Computed values

At the r²SCAN+rVV10 level, C12H8FN2O2V (space group P-1) shows a field gradient Vzz (V) of -6.54 ×10²¹ V/m², a field gradient's asymmetry (V) of 0.89, a quadrupole coupling size (V) of 8.22 MHz, a highest NQR line (V) of 1.61 MHz, a field gradient Vzz (F) of 7.95 ×10²¹ V/m² and a field gradient's asymmetry (F) of 0.26.
According to r2SCAN, SrNiAsH (space group P4/nmm) has a field gradient Vzz (Sr) of 0.82 ×10²¹ V/m², a field gradient's asymmetry (Sr) of 0.00, a quadrupole coupling size (Sr) of 6.02 MHz, a highest NQR line (Sr) of 1.00 MHz, a field gradient Vzz (Ni) of 1.14 ×10²¹ V/m² and a field gradient's asymmetry (Ni) of 0.00.